First-principles data

orthorhombic Sr7Ge2S6 (Fmm2, no. 42) was studied in DFT (r2SCAN), where its formation energy equals -1.92 eV per atom. Within DFT (r2SCAN), CsTb3Cu8Ge8 (P4/mmm) is found to have a formation energy of -0.39 eV per atom. In experiments on TiSi2 (orthorhombic, Fddd), the formation enthalpy is -42.9 kcal/mol. Within DFT (r2SCAN), C40 TiSi2 (P6222) is found to have a formation energy of -0.51 eV per atom. Hf7WGa8Ge8 (Pm) was studied in DFT (r2SCAN), where its formation energy equals -0.41 eV per atom. orthorhombic Li3NbO4 (lithium orthoniobate) (Pmn21, no. 31) was studied in DFT (r2SCAN), where its formation energy equals -2.61 eV per atom. Within DFT (r2SCAN), orthorhombic VAl2O4 (Imma, no. 74) is found to have a formation energy of -2.83 eV per atom. Within hybrid DFT (HSE06), rhombohedral NdKTe2 (R-3m, no. 166) is found to have a formation energy of -1.65 eV per atom. Within hybrid DFT (HSE06), Ca3MnN3 (P63/m) is found to have a formation energy of -0.73 eV per atom.